According to r2SCAN, KVO2(SO4) (space group P2_12_12_1) has a highest longitudinal piezoelectric constant e of 0.09 C/m2, a largest longitudinal piezoelectric charge coefficient of 2.5 pC/N, a maximum piezoelectric strain constant in shear of 5.0 pC/N, an absolute value of the hydrostatic piezoelectric modulus dh of 0.0 pC/N, a max. longitudinal piezo voltage constant g of 29.2 mV m/N and a maximum thickness-mode electromechanical coupling coefficient k_t² of 0.2 %. At the r2SCAN level, Lu15ScO24 (space group C2) shows a highest longitudinal piezoelectric constant e of 0.06 C/m2, a largest longitudinal piezoelectric charge coefficient of 0.2 pC/N, a maximum piezoelectric strain constant in shear of 0.4 pC/N, an absolute value of the hydrostatic piezoelectric modulus dh of 0.2 pC/N, a max. longitudinal piezo voltage constant g of 2.1 mV m/N and a maximum thickness-mode electromechanical coupling coefficient k_t² of 0.0 %. According to r2SCAN, BaAlSi5O2N7 (space group P1) has a highest longitudinal piezoelectric constant e of 0.99 C/m2, a largest longitudinal piezoelectric charge coefficient of 5.5 pC/N, a maximum piezoelectric strain constant in shear of 12.0 pC/N, an absolute value of the hydrostatic piezoelectric modulus dh of 3.5 pC/N, a max. longitudinal piezo voltage constant g of 43.0 mV m/N and a maximum thickness-mode electromechanical coupling coefficient k_t² of 3.0 %. At the r²SCAN+rVV10 and r²SCAN level, NbOBr2 (space group C2) shows a highest longitudinal piezoelectric constant e of 5.36 C/m2, a largest longitudinal piezoelectric charge coefficient of 32.6 pC/N, a maximum piezoelectric strain constant in shear of 31.9 pC/N, an absolute value of the hydrostatic piezoelectric modulus dh of 20.2 pC/N, a max. longitudinal piezo voltage constant g of 91.5 mV m/N and a maximum thickness-mode electromechanical coupling coefficient k_t² of 48.5 %. At the r²SCAN+U and HSE06 level, Bi2CuMnO6 (space group C2) shows a highest longitudinal piezoelectric constant e of 4.73 C/m2, a largest longitudinal piezoelectric charge coefficient of 28.6 pC/N, a maximum piezoelectric strain constant in shear of 74.7 pC/N, an absolute value of the hydrostatic piezoelectric modulus dh of 11.4 pC/N, a max. longitudinal piezo voltage constant g of 52.7 mV m/N and a maximum thickness-mode electromechanical coupling coefficient k_t² of 21.8 %. According to r²SCAN+U and HSE06, Zn3MnFe8O16 (space group P-4m2) has a highest longitudinal piezoelectric constant e of 0.11 C/m2, a largest longitudinal piezoelectric charge coefficient of 0.6 pC/N, a maximum piezoelectric strain constant in shear of 1.1 pC/N, an absolute value of the hydrostatic piezoelectric modulus dh of 0.0 pC/N, a max. longitudinal piezo voltage constant g of 4.2 mV m/N and a maximum thickness-mode electromechanical coupling coefficient k_t² of 0.0 %. At the r2SCAN level, MgZnO2 (space group P3m1) shows a highest longitudinal piezoelectric constant e of 2.16 C/m2, a largest longitudinal piezoelectric charge coefficient of 37.2 pC/N, a maximum piezoelectric strain constant in shear of 70.8 pC/N, an absolute value of the hydrostatic piezoelectric modulus dh of 5.8 pC/N, a max. longitudinal piezo voltage constant g of 187 mV m/N and a maximum thickness-mode electromechanical coupling coefficient k_t² of 21.8 %. At the r²SCAN+rVV10 and r²SCAN level, LiTcO4·3H2O (space group P6_3mc) shows a highest longitudinal piezoelectric constant e of 0.04 C/m2, a largest longitudinal piezoelectric charge coefficient of 0.8 pC/N, a maximum piezoelectric strain constant in shear of 1.5 pC/N, an absolute value of the hydrostatic piezoelectric modulus dh of 1.6 pC/N, a max. longitudinal piezo voltage constant g of 17.5 mV m/N and a maximum thickness-mode electromechanical coupling coefficient k_t² of 0.1 %. At the r²SCAN+rVV10 and r²SCAN level, MgCdZn2Te4 (space group I-42m) shows a highest longitudinal piezoelectric constant e of 0.05 C/m2, a largest longitudinal piezoelectric charge coefficient of 1.0 pC/N, a maximum piezoelectric strain constant in shear of 2.3 pC/N, an absolute value of the hydrostatic piezoelectric modulus dh of 0.0 pC/N, a max. longitudinal piezo voltage constant g of 11.9 mV m/N and a maximum thickness-mode electromechanical coupling coefficient k_t² of 0.0 %. According to r²SCAN+U and PBEsol+U, YFeSbO6 (space group P312) has a highest longitudinal piezoelectric constant e of 0.42 C/m2, a largest longitudinal piezoelectric charge coefficient of 3.4 pC/N, a maximum piezoelectric strain constant in shear of 6.9 pC/N, an absolute value of the hydrostatic piezoelectric modulus dh of 0.0 pC/N, a max. longitudinal piezo voltage constant g of 20.6 mV m/N and a maximum thickness-mode electromechanical coupling coefficient k_t² of 0.4 %. At the r²SCAN+rVV10 and r²SCAN level, Fe2P-type barium chloride shows a highest longitudinal piezoelectric constant e of 0.40 C/m2, a largest longitudinal piezoelectric charge coefficient of 12.8 pC/N, a maximum piezoelectric strain constant in shear of 25.5 pC/N, an absolute value of the hydrostatic piezoelectric modulus dh of 0.0 pC/N, a max. longitudinal piezo voltage constant g of 143 mV m/N and a maximum thickness-mode electromechanical coupling coefficient k_t² of 3.2 %. At the r²SCAN+rVV10 and r²SCAN level, InGa3Se4 (space group P6_3mc) shows a highest longitudinal piezoelectric constant e of 0.03 C/m2, a largest longitudinal piezoelectric charge coefficient of 0.9 pC/N, a maximum piezoelectric strain constant in shear of 0.5 pC/N, an absolute value of the hydrostatic piezoelectric modulus dh of 1.4 pC/N, a max. longitudinal piezo voltage constant g of 15.1 mV m/N and a maximum thickness-mode electromechanical coupling coefficient k_t² of 0.1 %. According to r2SCAN, alpha-quartz BeF2 (space group P3121) has a highest longitudinal piezoelectric constant e of 0.08 C/m2, a largest longitudinal piezoelectric charge coefficient of 2.2 pC/N, a maximum piezoelectric strain constant in shear of 4.4 pC/N, an absolute value of the hydrostatic piezoelectric modulus dh of 0.0 pC/N, a max. longitudinal piezo voltage constant g of 71.3 mV m/N and a maximum thickness-mode electromechanical coupling coefficient k_t² of 0.4 %. At the r²SCAN+rVV10 and r²SCAN level, ZnIn2Te4 (zinc indium telluride) (space group P-42m) shows a highest longitudinal piezoelectric constant e of 0.18 C/m2, a largest longitudinal piezoelectric charge coefficient of 3.5 pC/N, a maximum piezoelectric strain constant in shear of 7.0 pC/N, an absolute value of the hydrostatic piezoelectric modulus dh of 0.0 pC/N, a max. longitudinal piezo voltage constant g of 33.3 mV m/N and a maximum thickness-mode electromechanical coupling coefficient k_t² of 0.4 %. At the r2SCAN level, NbCoSn (space group F-43m) shows a highest longitudinal piezoelectric constant e of 1.79 C/m2, a largest longitudinal piezoelectric charge coefficient of 12.5 pC/N, a maximum piezoelectric strain constant in shear of 21.6 pC/N, an absolute value of the hydrostatic piezoelectric modulus dh of 0.0 pC/N, a max. longitudinal piezo voltage constant g of 37.1 mV m/N and a maximum thickness-mode electromechanical coupling coefficient k_t² of 3.8 %. At the r2SCAN level, Rb3Nb(O2)4 (rubidium tetraperoxoniobate) (space group I-42m) shows a highest longitudinal piezoelectric constant e of 0.22 C/m2, a largest longitudinal piezoelectric charge coefficient of 8.8 pC/N, a maximum piezoelectric strain constant in shear of 28.1 pC/N, an absolute value of the hydrostatic piezoelectric modulus dh of 0.0 pC/N, a max. longitudinal piezo voltage constant g of 120 mV m/N and a maximum thickness-mode electromechanical coupling coefficient k_t² of 1.4 %.